Within r2SCAN-D4//ωB97X-D3(BJ), the gas-phase ion-pair formation e⁻ + InMe2(NCO) → InMe2⁺ + NCO⁻ + e⁻ (remark: not checked against measurements) is found to have a thermochemical reaction threshold ΔE(0 K) of 6.57 eV.

the H2O⁺ + WOCl4 + 2e⁻ fragmentation channel of gas-phase WOCl4(OH2) under electron impact was studied in PBE0-D3(BJ)//ωB97X-D3(BJ) (remark: not checked against measurements), where its thermochemical reaction threshold ΔE(0 K) equals 12.97 eV.

the gas-phase dissociative electron attachment e⁻ + Sb(NMe2) → Sb⁻ + NMe2 was studied in ωB97M-V//ωB97X-D3(BJ) (remark: not checked against measurements; a ground state's spin is unsure), where its thermochemical reaction threshold ΔE(0 K) equals 0.81 eV.

Within PBE0-D3(BJ)//ωB97X-D3(BJ), the gas-phase DEA pathway of Ir(C2H4)(CO) with Ir(CO)⁻ as the ionic fragment and C2H4 as the neutral fragment (remark: not checked against measurements; includes a large, rough spin-orbit shift) is found to have a thermochemical reaction threshold ΔE(0 K) of 0.57 eV.

the gas-phase dissociative electron attachment e⁻ + AlH2(nBu) → AlH2⁻ + nBu was studied in PBE0-D3(BJ)//ωB97X-D3(BJ) (remark: not checked against measurements), where its thermochemical reaction threshold ΔE(0 K) equals 2.18 eV.

Within ωB97M-V//ωB97X-D3(BJ), the gas-phase dissociative ionization e⁻ + InMe3(OH2) → InMe3⁺ + H2O + 2 e⁻ (remark: not checked against measurements) is found to have a thermochemical reaction threshold ΔE(0 K) of 8.46 eV.

Within B2GP-PLYP-D3(BJ)//ωB97X-D3(BJ), the gas-phase ion-pair formation e⁻ + TaF5(OMe2) → TaF4(OMe2)⁺ + F⁻ + e⁻ (remark: not checked against measurements) is found to have a thermochemical reaction threshold ΔE(0 K) of 9.18 eV.

Within ωB97M-V//ωB97X-D3(BJ), dissociative electron attachment to gas-phase CF3OCF=CF2 giving F⁻ + CF3OCCF2 (parent molecule: perfluoro(methyl vinyl ether)) (remark: not checked against measurements) is found to have a thermochemical reaction threshold ΔE(0 K) of 1.98 eV.

the gas-phase dissociative electron attachment e⁻ + Zr(iPr)(OMe)3 → Zr(OMe)3 + iPr⁻ was studied in r2SCAN-D4//ωB97X-D3(BJ) (remark: not checked against measurements), where its thermochemical reaction threshold ΔE(0 K) equals 2.82 eV.

dissociative electron capture by gaseous InF2Br to give InF2 + Br⁻ was studied in PBE0-D3(BJ)//ωB97X-D3(BJ) (remark: not checked against measurements), where its thermochemical reaction threshold ΔE(0 K) equals -0.18 eV.

Within ωB97M-V//ωB97X-D3(BJ), the gas-phase dissociative ionization e⁻ + SiMeF2 → SiF2 + CH3⁺ + 2 e⁻ (remark: not checked against measurements) is found to have a thermochemical reaction threshold ΔE(0 K) of 11.37 eV.

Within B2GP-PLYP-D3(BJ)//ωB97X-D3(BJ), the gas-phase dissociative ionization e⁻ + InMe2 → InMe⁺ + CH3 + 2 e⁻ (remark: not checked against measurements) is found to have a thermochemical reaction threshold ΔE(0 K) of 8.32 eV.